Fe1 La2 N3 P1 Ti1 (space group P4/nmm) was studied in r2SCAN meta-GGA, where its bulk modulus B equals 116 GPa.
Within r2SCAN meta-GGA, LiCo4Mn5Si10N20 (space group I-4) is found to have a bulk modulus B of 197 GPa.